5-layer stack of WS2 in AbA CaC BcB CbC BaB stacking, site order: bottom to top, uppercase = anion by r2SCAN+rVV10 (remark: not checked against measurements) => mean electrostatic potential at layer 2's atoms minus layer 1's (from the bottom) 61.0 mV, electron transfer upward from layer 1 to layer 2 -1.72 ×10¹² cm⁻², mean electrostatic potential at layer 3's atoms minus layer 2's (from the bottom) 55.1 mV, electron transfer upward from layer 2 to layer 3 -1.68 ×10¹² cm⁻², mean electrostatic potential at layer 4's atoms minus layer 3's (from the bottom) -0.4 mV, electron transfer upward from layer 3 to layer 4 0.01 ×10¹² cm⁻²
a 5-layer stack of WSe2 in AbA CaC AcA CbC BcB stacking, sites lettered from the bottom, anions in capitals by r2SCAN+rVV10 (remark: not checked against measurements) => mean electrostatic potential at layer 2's atoms minus layer 1's (from the bottom) 53.7 mV, electron transfer upward from layer 1 to layer 2 -1.48 ×10¹² cm⁻², mean electrostatic potential at layer 3's atoms minus layer 2's (from the bottom) 0.2 mV, electron transfer upward from layer 2 to layer 3 0.00 ×10¹² cm⁻², mean electrostatic potential at layer 4's atoms minus layer 3's (from the bottom) -47.6 mV, electron transfer upward from layer 3 to layer 4 1.45 ×10¹² cm⁻²